DFT results

| formula | symmetry | functional | result |
|---|---|---|---|
| nadorite (PbSbO₂Cl) | - | DFT-r2SCAN | root-mean-square displacement of Pb along one axis at 0 K 0.037 Å; root-mean-square displacement of Sb along one axis at 0 K 0.035 Å; root-mean-square displacement of O along one axis at 0 K 0.060 Å; root-mean-square displacement of Cl along one axis at 0 K 0.066 Å |
| ZrCoAs | No. 216 | DFT-r2SCAN | root-mean-square displacement of Zr along one axis at 0 K 0.033 Å; root-mean-square displacement of Co along one axis at 0 K 0.038 Å; root-mean-square displacement of As along one axis at 0 K 0.036 Å |
| GaSbO₄ | No. 14 | DFT-r2SCAN | root-mean-square displacement of Ga along one axis at 0 K 0.036 Å; root-mean-square displacement of Sb along one axis at 0 K 0.027 Å; root-mean-square displacement of O along one axis at 0 K 0.052 Å |
| anti-CdCl2-type Cs2O | R-3m | r²SCAN+rVV10 | root-mean-square displacement of Cs along one axis at 0 K 0.050 Å; root-mean-square displacement of O along one axis at 0 K 0.082 Å |
| Ra₃TiS₅ | No. 140 | r²SCAN+rVV10 | root-mean-square displacement of Ra along one axis at 0 K 0.036 Å; root-mean-square displacement of Ti along one axis at 0 K 0.042 Å; root-mean-square displacement of S along one axis at 0 K 0.060 Å |
| In2TeSe | P-6m2 | r²SCAN+rVV10 | root-mean-square displacement of In along one axis at 0 K 0.044 Å; root-mean-square displacement of Te along one axis at 0 K 0.042 Å; root-mean-square displacement of Se along one axis at 0 K 0.046 Å |
| Sc₂O₂Se | No. 194 | DFT-r2SCAN | root-mean-square displacement of Sc along one axis at 0 K 0.041 Å; root-mean-square displacement of O along one axis at 0 K 0.054 Å; root-mean-square displacement of Se along one axis at 0 K 0.038 Å |
| Li₂TiF₆ | No. 136 | DFT-r2SCAN | root-mean-square displacement of Li along one axis at 0 K 0.091 Å; root-mean-square displacement of Ti along one axis at 0 K 0.042 Å; root-mean-square displacement of F along one axis at 0 K 0.064 Å |
| PrPS | No. 62 | DFT-r2SCAN | root-mean-square displacement of Pr along one axis at 0 K 0.034 Å; root-mean-square displacement of P along one axis at 0 K 0.051 Å; root-mean-square displacement of S along one axis at 0 K 0.049 Å |
| CsCuS | No. 63 | r²SCAN+rVV10 | root-mean-square displacement of Cs along one axis at 0 K 0.052 Å; root-mean-square displacement of Cu along one axis at 0 K 0.054 Å; root-mean-square displacement of S along one axis at 0 K 0.064 Å |
| βII-Li₂MnSiO₄ | - | r²SCAN+U | root-mean-square displacement of Li along one axis at 0 K 0.078 Å; root-mean-square displacement of Mn along one axis at 0 K 0.046 Å; root-mean-square displacement of Si along one axis at 0 K 0.042 Å; root-mean-square displacement of O along one axis at 0 K 0.056 Å |
| Cu₆TiMoSe₈ | No. 111 | DFT-r2SCAN | root-mean-square displacement of Cu along one axis at 0 K 0.050 Å; root-mean-square displacement of Ti along one axis at 0 K 0.041 Å; root-mean-square displacement of Mo along one axis at 0 K 0.034 Å; root-mean-square displacement of Se along one axis at 0 K 0.043 Å |